Computed values

Ca2Ag3Au (R-3m)
functional: PET-OMat-S (machine-learned potential)
Hill shear modulus: 15.24 GPa
isotropic Young's modulus in the Voigt–Reuss–Hill (VRH) scheme: 41.73 GPa
C11: 82.60 GPa
C12: 46.06 GPa
C13: 40.70 GPa
C33: 64.11 GPa

In$_{4}$NPAs$_{2}$ (R3m, rhombohedral)
functional: r2SCAN
lowest optical-branch frequency at the BZ center (negative for an imaginary mode): 35.34 cm^-1